First-principles data

| Compound | Symmetry | System | Functional | Remark | Transition level above valence band (+3/+2) [eV] | Transition level below conduction band (+3/+2) [eV] |
|---|---|---|---|---|---|---|
| monoclinic HfO2 | No. 14 | Se substitutional on O, O sublattice position coordinated by 3 Hf atoms, mean separation 2.08 Å, total spin magnetization 1 μB (charge state +3), 0 μB (charge state +2) | DD-r²SCAN | it has rearranged away from the named sites; one charge is never the lowest (negative U) | 1.64 | 4.94 |